Within r2SCAN, orthorhombic Mg-Ag-Ga compound Mg4AgGa2 (Cmmm, orthorhombic) is found to have a R(450 nm) of 71 %, a R(550 nm) of 73 %, a R(633 nm) of 68 % and a R(650 nm) of 68 %.